r²SCAN predicts that an In atom (bonded to 5 O; to 6 O without the defect; 2.70 Å from the defect) at an O vacancy holding one H (charge -1; as H on metal; the missing O was bonded to 4 In; nearest metals In at 1.9 Å, In at 2.1 Å, In at 2.4 Å, In at 2.9 Å and Ga at 3.5 Å) in a-In–Ga–Zn–O with cation ratio In:Ga:Zn = 3:2:1 (remark: not checked against measurements; a learned potential made the glass; it may ionize in a larger cell; metals trap two of the electrons, and in HSE06 such forms are almost never as stable as charge +1; without the cell's charged background, about 0.2 eV higher per unit of positive charge; with the core hole its sign may differ) has an initial-state In 1s binding-energy shift (relative to its element's mean in the defect-free film) of 0.00 eV and an initial-state In 1s binding-energy shift (relative to the same atom without the defect) of 0.40 eV.